Computed values

Crystal, Space group, System, Method, Formation energy per atom [eV atom⁻¹], measured
LiS2Tl, #166, -, r2SCANh, -0.68, -
Sr2BN2H, Cmcm, -, r2SCANh, -1.10, -
Th2Fe8Co9, R-3m, -, r²SCAN, -0.07, -
CrNaO6Ti2, #8, -, r2SCAN+U, -2.84, -
PbHgF6, R-3, -, PBE, -1.71, -
CrF8KNi2, #12, -, r2SCAN+U+rVV10, -2.63, -
MnSi2V2, #127, -, r²SCAN, -0.49, -
Br2Hg, #61, -, r2SCAN+D4, -0.53, Br2Hg (Cmc21): formation enthalpy = -170.7 kJ/mol (298 K)
FeK3O4, #121, -, PBE, -1.41, -
SrCuBi, P63/mmc, -, PBE, -0.54, -
O2Re, #60, no spin, r²SCAN, -1.64, "O2Re (orthorhombic, Pbcn): formation enthalpy = -449 kJ/mol (298 K)"
LiFe2CrO4, C2, -, r2SCAN+U, -1.88, -
Br3H4N, #8, -, r2SCAN+rVV10, -0.44, -
CaF6Ge, #163, -, r²SCAN, -3.30, -
Au4BrK5Se8, #83, -, r²SCAN, -0.81, -
Cl2Cu, #15, -, r²SCAN, -0.72, "Cl2Cu (C2/m): formation enthalpy = -220.1 kJ/mol, or -0.7604 eV/atom (298 K)"
AsTeYZn, #156, -, r2SCAN+rVV10, -1.08, -
Li3N2Zr, #164, -, r²SCAN, -0.81, -
AlFePd2, #139, -, r²SCAN, -0.50, -
In3LaLiPt, #63, no spin, r²SCAN, -0.65, -
Cs2AlBr5, I4/mcm, -, r2SCAN+rVV10, -1.64, -
B6V2Y, #71, -, PBE, -0.69, -
NiO3Tl, #146, -, r²SCAN, -0.88, -
Be2Os4Si3, #65, -, LDA, -0.39, -